First-principles data

[PET-MAD-S 1.6 (machine-learned potential)] Ga5N4As in No. 8: mean atomic volume = 13.1 Å^3/atom
[PBE] RuGe in Pm-3m, neutral Ru vacancy, 32-atom cell: calculated E_gap (HOMO-LUMO) = 0.000 eV